Q: What does AMSET without the carriers' screening of phonons (r2SCAN's bands fitted to HSE06's, with spin-orbit coupling) give for 2H-GaS?
A: The relative contribution of polar optical phonons to hole scattering in the pure crystal at room temperature is 80 %, the ratio of the maximum p-type power factor along the best axis to the worst-axis power factor at the same carrier concentration (AMSET, 300 K) is 6.1, the p-type PF_max (AMSET, best axis, 300 K) is 10.9 μW/(cm K²), the AMSET electrical conductivity at room temperature for a hole concentration of 10¹⁹ cm⁻³ is 55 S/cm and the hole mobility at p = 10¹⁹ cm⁻³ and 300 K (AMSET) is 34 cm² V⁻¹ s⁻¹.

Q: What does DFT-r2SCAN give for SrRh3Si2 (space group Imma)?
A: The bulk modulus is 157 GPa.

Q: What does DFT-r2SCAN give for calcium cobalt silicide (CaCoSi$_2$) (space group Cmcm, #63)?
A: The V/N is 16.6 A^3/atom.

Task: estimate the r2SCAN+rVV10 result for gallium aluminum telluride (GaAl$_2$Te$_3$) (space group C2/m, #12).
Answer: E$_{form}$ -0.44 eV per atom

Q: What does DFT-r2SCAN give for the (001) surface plane of potassium bismuth antimonide (K$_5$Bi$_2$Sb$_2$) (space group C2/m, #12)?
A: The WF is 2.24 eV.

Task: estimate the HSE06 with spin-orbit coupling result for As$_2$TeS$_2$ (space group R$\bar{3}$m, #166).
Answer: HSE06 direct–fundamental gap difference including SOC 0.00 eV and spin–orbit lowering of the HSE06 gap E$_g$ 0.09 eV

Task: estimate the DFT-r2SCAN result for B20 NiSi (space group P213).
Answer: ρ$_{ph}$(300 K) along the best-conducting direction (r2SCAN, SOC-corrected where applicable) 35.52 micro-ohm cm

Q: What does DFT-HSE06 give for pyrochlore Sc$_2$Ge$_2$O$_7$?
A: The theoretical direct band gap is 5.71 eV and the theoretical band gap including spin-orbit coupling is 5.60 eV.

Task: estimate the r2SCAN+U result for Li$_4$CrSbO$_6$ (space group C2, #5).
Answer: MFP above which phonons contribute half of κ$_L$ at room temperature from the Boltzmann transport equation with r²SCAN+U 26.0 nm and four-phonon scattering fraction for heat-carrying modes at room temperature from the Boltzmann transport equation with r2SCAN+U 17.6 %

Q: What does DFT-r2SCAN give for Ag2AuIn (space group I4/mmm)?
A: The theoretical energy gap is 0.00 eV.

Task: estimate the r2SCAN0 result for copper cadmium fluoride (CuCd$_2$F$_5$) (space group Cmcm, #63).
Answer: total magnetic moment per atom 0.00 μB/atom

Task: estimate the r2SCAN with spin-orbit coupling result for PdAs (space group P-3m1).
Answer: energy gap at the r²SCAN level with spin–orbit interaction 0.00 eV

Task: estimate the r2SCAN, with HSE06's ε∞ result for aluminum chromium oxide (Al$_3$CrO$_6$) (space group R3, #146).
Answer: static k value 10.1

Q: What does the Boltzmann equation for a metal (on r2SCAN's electron-phonon coupling, with PBEsol's spin-orbit correction) give for CaPdSn2 (space group Cmcm)?
A: The r2SCAN electron mean free path at room temperature, including any spin-orbit correction is 9.4 nm, the ρ$_{ph}$(300 K) from r2SCAN with any SOC correction is 20.85 micro-ohm cm, the r2SCAN resistivity of a square wire of width 8 nm at room temperature, including any spin-orbit correction is 31.1 micro-ohm cm, the electron momentum relaxation time at room temperature (Drude model) is 10.9 fs, the ratio of worst-direction to best-direction resistivity in r2SCAN, after any SOC correction is 1.24 and the ρ$_{ph}$(300 K) along the best-conducting direction (r2SCAN, SOC-corrected where applicable) is 18.51 micro-ohm cm.

Q: What does DFT-r2SCAN give for the (01$\bar{1}$2) surface plane of Sc$_2$Rh$_3$Zn intermetallic (space group P$\bar{3}$m1, #164)?
A: The WF is 4.07 eV.

Task: estimate the DFT-r2SCAN result for Li$_2$IrGa intermetallic (space group F$\bar{4}$3m, #216).
Answer: rigidity modulus 45 GPa and Young's modulus 119 GPa

Q: What does Boltzmann equation in PET-MAD, on a structure that the potential relaxed and DFT didn't give for beta′-MoO$_3$ (temperature: 300)?
A: The relative weight of the Wigner coherence term in κ$_{lat}$ at room temperature (BTE with an ML interatomic potential) is 12.25 %, the four-phonon scattering fraction for heat-carrying phonons at room temperature (BTE, MLIP) is 6.5 %, the MLIP-BTE mean free path Λ$_{50}$ at 50% thermal conductivity accumulation at room temperature is 12.0 nm, the MLIP lattice thermal conductivity in the a direction at room temperature from the phonon BTE is 4.81 W m⁻¹ K⁻¹, the lattice thermal conductivity along the b axis at room temperature from the Boltzmann transport equation with a machine-learning potential is 5.42 W m⁻¹ K⁻¹ and the c-axis κ$_{lat}$ at room temperature from Boltzmann transport with a machine-learned force field is 4.48 W m⁻¹ K⁻¹.

Task: estimate the DFT-r2SCAN result for magnesium cadmium zinc telluride (MgCdZn$_2$Te$_4$) (space group I$\bar{4}$2m, #121).
Answer: electronic dielectric permittivity ε$_{el}$ (r2SCAN meta-GGA) 6.91

Task: estimate the DFT-r2SCAN result for the (112) surface plane of LiMg$_3$Ga$_3$ intermetallic (space group C2/m, #12).
Answer: E$_{surf}$ 0.67 J m⁻²

Q: What does DFT-r2SCAN give for LiLa$_3$Ir$_8$ intermetallic (space group R3m, #160) (remark: the magnetic order is undecided)?
A: The total magnetic moment per atom is 0.05 μB/atom.

Q: What does DFT-r2SCAN give for zirconium nickel phosphide (ZrNi$_4$P$_2$) (space group P4$_2$/mnm, #136)?
A: The defect-free London length λ$_L$ calculated with r2SCAN, including the spin-orbit correction if any is 70 nm, the clean-limit coherence length (r2SCAN, with any SOC correction) is 360 nm, the λ⟨ω²⟩ (r2SCAN, with any SOC correction) is 279 meV² and the r2SCAN logarithmically averaged phonon energy ħω_log, with the spin-orbit coupling correction if any is 21.7 meV.

Task: estimate the DFT-r2SCAN result for the (041) surface plane of strontium copper silicide (SrCu$_4$Si$_2$) (space group Cmmm, #65).
Answer: E$_{surf}$ 1.01 J m⁻²

Q: What does DFT-HSE06 give for Mg3HgO4 (space group Cm)?
A: The total magnetic moment per atom is 0.00 μB/atom.

Q: What does strained cells' levels (r2SCAN, without spin-orbit coupling) give for ottemannite Sn$_2$S$_3$ (temperature: 300, bands: hse06, carriers: electrons, doping: 19)?
A: The deformation potential Ξ of the conduction band is 2.1 eV.